First-principles data

We ran r2SCAN on 4H-SiC(000-1) with a CoGa3 overlayer and found that its interfacial energy per unit area (γ_int) is 1.71 J/m2.
We ran r2SCAN+rVV10 with HSE06 band edges on a film of hexagonal Hf2S(0001) on rhombohedral In5Cl9(10-11) (remark: this method failed a lab check: a barrier's change between two metals on one substrate) and found that its Schottky barrier height for electrons is 0.14 eV and its Schottky barrier height for holes is 3.54 eV.